Calculated properties

CsRbLiInCl₆ (space group F4̄3m) / DFT-LDA (remark: doubtful: it includes the strain energy of another functional's geometry) / Rb₂LiInCl₆–Cs₂LiInCl₆ mixing energy (Fm3̄m endmembers as reference): 0.973 meV/atom